Computed values

trigonal PtS$_2$ (platinum disulphide) (space group P$\bar{3}$m1, trigonal), 2D form, 1 layer | r2SCAN+rVV10 | energy of cleavage 0.35 J/m2
1T-TaS2 (space group P-3m1), sheet, 1 layer | rev-vdW-DF2 | energy of cleavage 0.43 J/m2
monoclinic BiSb$_5$Te$_9$ (space group Cm, monoclinic), 2D form, 1 layer | PBE+D3(BJ) | energy of cleavage 0.45 J/m2
rhombohedral BiSbSe$_3$ (space group R3m, rhombohedral), 2D form, 3 layers | SevenNet-l3i5+D3(BJ) (machine-learned potential) | energy of cleavage 0.41 J/m2
tetragonal PbSnO$_2$ (space group P4/nmm, tetragonal), 2D form, 1 layer | PBE+D3(BJ) | energy of cleavage 0.47 J/m2
Bi3SbTe6 (space group Pm), sheet, 2 layers | PBE+D3 | energy of cleavage 0.34 J/m2
GaSbTe3 (space group R3m), sheet, 3 layers | LDA | energy of cleavage 0.34 J/m2
GeBiSbTe4 (space group R3m, No. 160), atomically thin sheet, 1 layer | PET-OMat-S (machine-learned potential) (remark: doubtful: it includes the strain energy of another functional's geometry) | energy of cleavage 0.06 J/m2
rhombohedral SnZnSe$_2$ (space group R3m, rhombohedral), 2D form, 1 layer | r2SCAN+D3(BJ) | energy of cleavage 0.32 J/m2
rhombohedral Sb$_2$STe$_2$ (space group R3m, rhombohedral), 2D form, 2 layers | PBE+D3(BJ) | energy of cleavage 0.54 J/m2
rhombohedral InGaSe$_2$ (space group R3m, rhombohedral), 2D form, 2 layers | MACE-MPA-0+D3(BJ) (machine-learned potential) | energy of cleavage 0.33 J/m2
2H-tungsten(IV) telluride, 2D form, 3 layers | LDA | energy of cleavage 0.23 J/m2
InGaS2 (space group P-3m1), sheet, 3 layers | PET-OMat-S+D3(BJ) (machine-learned potential) | energy of cleavage 0.31 J/m2
monoclinic Mg$_2$BrCl$_3$ (space group C2/m, monoclinic), 2D form, 1 layer | PBE+D3(BJ) | energy of cleavage 0.19 J/m2
trigonal Sc$_2$Ge$_2$Se$_5$ (space group P$\bar{3}$m1, trigonal), 2D form, 1 layer | rev-vdW-DF2 | energy of cleavage 0.28 J/m2
rhombohedral BiSbTe$_3$ (space group R3m, rhombohedral), 2D form, 1 layer | MACE-MPA-0+D3(BJ) (machine-learned potential) | energy of cleavage 0.51 J/m2
monoclinic In$_3$GaSe$_3$S (space group Pm, monoclinic), 2D form, 2 layers | PBE+D3(BJ) | energy of cleavage 0.30 J/m2
α-tin(II) oxide, 2D form, 3 layers | LDA | energy of cleavage 0.50 J/m2
monoclinic WMoS$_2$Se$_2$ (space group Pm, monoclinic), 2D form, 1 layer | r2SCAN+D3(BJ) | energy of cleavage 0.46 J/m2
rhombohedral C (carbon) (space group R$\bar{3}$m, rhombohedral), 2D form, 2 layers | rev-vdW-DF2 | energy of cleavage 0.38 J/m2
NbMoS4 (space group Cm), sheet, 1 layer | r2SCAN+D3(BJ) | energy of cleavage 0.49 J/m2
BiSbS3 (space group R3m), sheet, 3 layers | LDA | energy of cleavage 0.22 J/m2
In4Se3S (space group Cm), sheet, 1 layer | PBE+D3(BJ) | energy of cleavage 0.30 J/m2
rhombohedral In$_2$TeSe (space group R3m, rhombohedral), 2D form, 1 layer | PBE+D3(BJ) | energy of cleavage 0.31 J/m2
monoclinic HfTiS$_2$Se$_2$ (space group Pm, monoclinic), 2D form, 2 layers | PBE+D3(BJ) | energy of cleavage 0.48 J/m2
monoclinic HfZr$_2$TaS$_8$ (space group P2, monoclinic), 2D form, 1 layer | PBE+D3(BJ) | energy of cleavage 0.45 J/m2
monoclinic MoSn$_2$S$_6$ (space group C2/m, monoclinic), 2D form, 1 layer | rev-vdW-DF2 | energy of cleavage 0.34 J/m2
orthorhombic Sb$_2$Se$_3$ (antimony(III) selenide) (space group Pnma, orthorhombic), 2D form, 2 layers | PET-OMat-S+D3(BJ) (machine-learned potential) | energy of cleavage 0.53 J/m2
1T-platinum(IV) selenide (space group P$\bar{3}$m1, trigonal), 2D form, 2 layers | PBE+D3(BJ) | energy of cleavage 0.71 J/m2
monoclinic ZrSn$_3$S$_8$ (space group C2/m, monoclinic), 2D form, 1 layer | SevenNet-l3i5+D3(BJ) (machine-learned potential) | energy of cleavage 0.35 J/m2
monoclinic MoReS$_4$ (space group Pm, monoclinic), 2D form, 2 layers | r2SCAN+D3(BJ) | energy of cleavage 0.49 J/m2
rhombohedral ScSbSe$_2$Te (space group R3m, rhombohedral), 2D form, 1 layer | PBE+D3(BJ) | energy of cleavage 0.56 J/m2